crystal, symmetry, functional, elastic constant C33 [GPa], elastic constant C44 [GPa]
ScSbSe₂Te, #160, LDA, 63.46, 28.71